At the r2SCAN+rVV10 level, initially bare CoSi2(111), ending in a Si-Co-Si trilayer, after adsorbing 3.6 O per nm² (1.10 nm² cell) (remark: a rebuilt layer, which a real surface needn't reach) shows a mean Bader charge before the modification (surface Si bonded to 1 O of the added atoms) of 0.41 e, a mean Bader charge after the modification (surface Si bonded to 1 O of the added atoms) of 1.16 e, a mean length of the intact back bonds to Co before the modification (surface Si bonded to 1 O of the added atoms) of 2.264 Å and a mean length of the intact back bonds to Co after the modification (surface Si bonded to 1 O of the added atoms) of 2.322 Å. According to DFT-r2SCAN, an O vacancy capturing one H in amorphous Sn-Zn-O (Sn:Zn = 2:1) (0 charge state, H–Sn bond lengths 1.89 Å and 2.31 Å, shortest H···O distance 2.54 Å) (remark: a learned potential made the glass) has a Bader charge of H of -0.51 e. At the r2SCAN on r2SCAN+rVV10 geometries level, a surface Ti atom (bonded to 5 N, and to Cl of the adsorbate; level with the adsorbate-free surface's top heavy atom; one of 5 alike) beside the adsorbed product of the step WCl5 → WCl4* + Cl* on bare TiN(100) (coverage 0.86 per nm²) (remark: may be in another magnetic state; the product may have lower forms) shows a Bader charge of Ti (ground state) of 1.85 e, a Bader charge of Ti (with the core hole, counting its charge) of 1.47 e and a range of the initial-state Ti 2p3/2 shifts over the like atoms (highest less lowest) of 0.44 eV. At the DFT-HSE06 level, the Si$_{\mathrm{Hf}}$–V$_{\mathrm{O}}$ center in ordered Hf$_{0.5}$Zr$_{0.5}$O$_{2}$ (Pc) (polar orthorhombic phase, Hf and Zr in alternate (001) planes, charge -1, spin 1/2, on the O site with 2 Hf and 1 Zr at a mean 2.11 Å, about C1 symmetry, nucleus: O with 1 Hf at 2.02 Å and 2 Zr at 2.03 to 2.10 Å, 3.1 Å from the atom with the most spin) shows an isotropic ¹⁷O hyperfine coupling a of -11.8 MHz, an axial ¹⁷O hyperfine coupling b (A∥ = a + 2b) of -1.27 MHz, a quadrupole coupling eQVzz/h of ¹⁷O of -0.91 MHz, a field-gradient asymmetry η of 0.70, a net spin on the atom (in its Voronoi cell) of 0.022 electrons and a net s spin on the atom (in its PAW sphere) of 0.001 electrons. According to DFT-r2SCAN, an Ar$_{\mathrm{i}}$ center in HfO$_{2}$ (hafnia) (Pca2$_{1}$) (remark: this charge state isn't settled) has a Bader charge of the Ar atom (defect charge +4) of -0.01 e. According to r2SCAN+rVV10, the band of the C-O stretch of CO bonded to Ru (the lower in wavenumber of 2 such; one mode per cell) at the reacting site after the step Ru(dmbd)(CO)3 → Ru(dmbd)(CO)2* + CO (dmbd = 2,3-dimethylbutadiene) on β-Si3N4(0001) with 6.0 NH2 and 6.0 NH per nm² (1.5 nm² cell) (remark: not checked against measurements; the product may have lower forms) has an infrared intensity (per cell, field normal to the surface) of 0.1 km/mol. At the r2SCAN with a full core hole level, an O atom (neighbours Zn at 1.88 Å (which has 4 O), Zn at 1.93 Å (4 O), In at 2.07 Å (5 O); 3.32 Å from the defect) at an O vacancy (charge 0; the missing O was bonded to 3 In; nearest metals In at 1.8 Å, In at 1.9 Å, In at 2.3 Å, Zn at 3.1 Å and Zn at 3.2 Å) in a-In-Zn-O (cation ratio In:Zn = 1:5) (smeared by 1 eV, energy axis anchored to the peak position measured for ZnO) (remark: not checked against measurements; a learned potential made the glass) shows a peak cross-section of the O K-edge absorption (1st of 5 peaks) of 0.45 Mb, a peak cross-section of the O K-edge absorption (2nd of 5 peaks) of 0.81 Mb, a peak cross-section of the O K-edge absorption (3rd of 5 peaks) of 0.71 Mb, a peak cross-section of the O K-edge absorption (4th of 5 peaks) of 0.59 Mb and a peak cross-section of the O K-edge absorption (5th of 5 peaks) of 0.46 Mb. According to PBE0-D3(BJ)//ωB97X-D3(BJ), the O-atom transfer Ir(CH$_{2}$CHCH$_{2}$)(CO)$_{3}$(g) + N$_{2}$O(g) → IrO(CH$_{2}$CHCH$_{2}$)(CO)$_{3}$(g) + N$_{2}$(g) (remark: the same calculation in ωB97M-V missed its lab check on activation energies; a far lower saddle may exist) has a transition-state enthalpy at 298 K (relative to the separated reactants, singlet path, step 1 of 2) of 197.2 kJ/mol.